Simulation summary

r2SCAN+rVV10 run on triclinic C7H11N3O2S (space group P-1) finished: first-order pressure coefficient of the electronic gap = -98.5 meV/GPa, theoretical derivative of the band gap with respect to ln V = 1.44 eV, theoretical volume deformation potential of the minimum direct band gap = 1.29 eV, bulk modulus under hydrostatic loading = 14.6 GPa
r2SCAN+rVV10 run on trigonal Na3ScBr6 (space group P-31c) finished: first-order pressure coefficient of the electronic gap = -20.9 meV/GPa, theoretical derivative of the band gap with respect to ln V = 0.41 eV, theoretical volume deformation potential of the minimum direct band gap = 0.41 eV, bulk modulus under hydrostatic loading = 19.8 GPa
r2SCAN+U run on rhombohedral FeInF6 (space group R-3) finished: first-order pressure coefficient of the electronic gap = 16.4 meV/GPa, theoretical derivative of the band gap with respect to ln V = -0.30 eV, theoretical volume deformation potential of the minimum direct band gap = -0.43 eV, fractional change in magnetic moment per fractional change in volume = -0.01, bulk modulus under hydrostatic loading = 18.5 GPa
r2SCAN meta-GGA run on cubic Ba2CePtO6 (space group Fm-3m) finished: first-order pressure coefficient of the electronic gap = 20.2 meV/GPa, theoretical derivative of the band gap with respect to ln V = -3.09 eV, theoretical volume deformation potential of the minimum direct band gap = -3.09 eV, bulk modulus under hydrostatic loading = 153 GPa
r2SCAN+U run on tetragonal Ba2MnGe2O7 (space group P-421m) finished: first-order pressure coefficient of the electronic gap = 6.3 meV/GPa, theoretical derivative of the band gap with respect to ln V = -0.49 eV, theoretical volume deformation potential of the minimum direct band gap = -0.42 eV, fractional change in magnetic moment per fractional change in volume = 0.02, bulk modulus under hydrostatic loading = 78.2 GPa
r2SCAN+U run on monoclinic Sr8V6O19 (space group C2) finished: first-order pressure coefficient of the electronic gap = -21.6 meV/GPa, theoretical derivative of the band gap with respect to ln V = 3.04 eV, fractional change in magnetic moment per fractional change in volume = 0.28, bulk modulus under hydrostatic loading = 141 GPa
r2SCAN+rVV10 run on Bi3AsS6 (space group P21/m) finished: first-order pressure coefficient of the electronic gap = 24.6 meV/GPa, theoretical derivative of the band gap with respect to ln V = -0.71 eV, theoretical volume deformation potential of the minimum direct band gap = -0.12 eV, bulk modulus under hydrostatic loading = 28.7 GPa
r2SCAN meta-GGA run on cubic CsSi (space group P-43n) finished: first-order pressure coefficient of the electronic gap = 122 meV/GPa, theoretical derivative of the band gap with respect to ln V = -1.63 eV, theoretical volume deformation potential of the minimum direct band gap = -1.63 eV, bulk modulus under hydrostatic loading = 13.4 GPa